Calculated properties

monoclinic HfSnO4 (space group P2_1/m, No. 11), ordering with P21/m symmetry, 60% of pairs unlike
functional: DFT-PBEsol
remark: doubtful: it includes the strain energy of another functional's geometry
energy relative to the P21/m ordering with 40% unlike pairs: 9.170 meV atom⁻¹